compound & symmetry & functional & ε′(633 nm) & absorptive part ε$_2$ of the complex permittivity for 633 nm light \\
\hline
Sr$_3$LaPd$_4$ & P4/mmm, No. 123 & r2SCAN meta-GGA & -5.5 & 15 \\
Pd$_2$Ag$_5$Al & Pbam, No. 55 & r2SCAN meta-GGA & -13 & 7.5 \\
Au3In2 & P-3m1 & r2SCAN meta-GGA & -18 & 18 \\
ZrNiRuZn & Pmmm, No. 47 & r2SCAN meta-GGA & 9.0 & 37 \\
Yb2Pd2Cd & P4/mbm & r2SCAN meta-GGA & -7.4 & 16 \\
Ca$_2$Rh$_4$CuSb$_3$ & P$\bar{4}$m2, No. 115 & r2SCAN meta-GGA & -3.5 & 13 \\
SrCaSn$_6$ & P4/mmm, No. 123 & r2SCAN meta-GGA & -31 & 20 \\
Li$_2$NiPdH$_6$ & Fm$\bar{3}$m, No. 225 & r2SCAN meta-GGA & -0.67 & 14 \\
YMg$_2$Au$_4$Sn & R$\bar{3}$m, No. 166 & r2SCAN meta-GGA & -8.5 & 22 \\
Mg5In6Sn & Immm & r2SCAN meta-GGA & -37 & 21 \\
Pd$_5$PtCu$_2$ & Pbam, No. 55 & r2SCAN meta-GGA & -15 & 19 \\
Zr$_5$Mn$_4$Fe & P4/mmm, No. 123 & r2SCAN meta-GGA & -1.2 & 12 \\
La$_2$NiRh$_3$Sb$_4$ & P$\bar{4}$m2, No. 115 & r2SCAN meta-GGA & 2.2 & 13 \\
TiNbSnC & P6$_3$mc, No. 186 & r2SCAN meta-GGA & 3.8 & 15 \\
YRh2Ge & I4/mmm & r2SCAN meta-GGA & 7.8 & 21 \\
Sc4MgIr5 & P4/mmm & r2SCAN meta-GGA & -9.6 & 14 \\
Ba$_2$Pd$_4$InBi$_3$ & P$\bar{4}$m2, No. 115 & r²SCAN+rVV10 & -6.7 & 9.0 \\
LaMgRh & Pnma, No. 62 & r2SCAN meta-GGA & 1.1 & 20 \\
YRh2Al & Fm-3m & r2SCAN meta-GGA & -3.8 & 7.7 \\
ZrTaOs & Imma, No. 74 & r2SCAN meta-GGA & 4.5 & 27 \\
Y$_6$Pd$_{13}$Ga$_4$ & Im$\bar{3}$m, No. 229 & r2SCAN meta-GGA & -2.8 & 14 \\
CeIr3B2 & P6/mmm & r2SCAN meta-GGA & 7.8 & 28 \\
Pd5Ag2Sn & I4/mmm & r2SCAN meta-GGA & -9.6 & 20 \\
ZrTaTe$_4$ & C2/m, No. 12 & r²SCAN+rVV10 & 2.8 & 6.5 \\